First-principles data

Calculations on Au₃Cu₂ [P3̄m1, no. 164] (+2.4% [112̄0] uniaxial strain) with DFT-r2SCAN (remark: doubtful) yield a strain energy per atom of -0.315 meV/atom.